{"compound": "tetragonal TiAl3(001)/cubic CdS(100) junction", "method": "r2SCAN+rVV10", "minimum distance across the interface d_min [angstrom]": 2.40, "interface dipole potential [eV]": -1.93}